Ag2SnSiS4 (space group Pmn21) / DFT-r2SCAN / strongest infrared line: 504 cm-1 / strongest infrared line's intensity: 1282 km/mol / total infrared intensity: 3755 km/mol / highest polar longitudinal frequency: 547 cm-1